Calculated properties

* PdCo2NiGe2 (space group #156), (11-20) slab, 4.0 Å film: r2SCAN magnetic moment per atom 0.64 μB/atom